## monoclinic BiTeO$_4$ (space group No. 9), neutral Te vacancy (V$_{\mathrm{Te}}$) (3-fold site), 24-atom simulation cell, with respect to the elemental phases
mBEEF results
remark: doubtful: it includes the strain energy of another functional's geometry
energy of formation: 6.16 eV

## HfIrIn (space group P-62m), neutral Hf vacancy, 27-atom cell, from the pure elements
BEEF-vdW results
remark: doubtful: it includes the strain energy of another functional's geometry
energy of formation: 2.80 eV

## monoclinic GaAlNAs (space group No. 8), neutral Al-on-Ga antisite (Al$_{\mathrm{Ga}}$) (next to 3 N), 36-atom simulation cell, with respect to the elemental phases
MACE-MPA-0 (machine-learned potential) results
remark: doubtful: it relaxed to a cell whose proportions differ from the given one's by over 8%
energy of formation: -1.35 eV

## tetragonal Cd$_5$STe$_4$ (space group No. 119), neutral Te vacancy (V$_{\mathrm{Te}}$) (site 2 of 2), 30-atom simulation cell, with respect to the elemental phases
r²SCAN results
energy of formation: 2.89 eV

## trigonal TiSi$_3$O$_8$ (space group No. 143), neutral native Si interstitial (Si$_{\mathrm{i}}$), 36-atom simulation cell, with respect to the elemental phases
SOGGA results
remark: doubtful: it includes the strain energy of another functional's geometry
energy of formation: 3.25 eV

## hexagonal WSTe (space group No. 187), neutral interstitial H (H$_{\mathrm{i}}$), 24-atom simulation cell, with respect to the elemental phases
HSE06+D3(BJ) results
remark: doubtful: it includes the strain energy of another functional's geometry
energy of formation: 0.43 eV

## monoclinic In$_5$AsSb$_4$ (space group No. 12), neutral Sb vacancy (V$_{\mathrm{Sb}}$) (site 1 of 2), 30-atom simulation cell, with respect to the elemental phases
r²SCAN results
remark: doubtful: it includes the strain energy of another functional's geometry
energy of formation: 0.23 eV

## monoclinic MgCd$_2$S$_3$ (space group No. 8), neutral S vacancy (V$_{\mathrm{S}}$) (site 3 of 6), 36-atom simulation cell, with respect to the elemental phases
SOGGA results
energy of formation: 2.78 eV

## cubic CrAl$_7$ (space group No. 225), neutral interstitial N (N$_{\mathrm{i}}$), 32-atom host supercell, Al-rich regime
rev-vdW-DF2 results
remark: doubtful: it includes the strain energy of another functional's geometry
energy of formation: -0.93 eV

## trigonal PdNiCuIn$_2$ (space group No. 156), neutral Cu-on-Pd antisite (Cu$_{\mathrm{Pd}}$) (next to 3 Cu, 5 In and 3 Ni), 30-atom simulation cell, with respect to the elemental phases
r²SCAN+rVV10 results
energy of formation: 0.74 eV

## Ga2Al3N2P3 (space group P1), neutral Ga-on-Al antisite (site 2 of 3), 30-atom cell, from the pure elements
SevenNet-l3i5 (machine-learned potential) results
energy of formation: 0.86 eV

## triclinic In$_4$Al$_3$P$_3$As$_4$ (space group No. 1), neutral P vacancy (V$_{\mathrm{P}}$) (site 3 of 3), 42-atom simulation cell, with respect to the elemental phases
HSE06 results
remark: doubtful: it includes the strain energy of another functional's geometry
energy of formation: 3.27 eV